Calculated properties

r2SCAN+U predicts that perovskite NdTiO3 has an energy of formation of -3.53 eV/atom. r2SCAN meta-GGA predicts that half-Heusler YNiBi (No. 216) has an energy of formation of -0.76 eV/atom.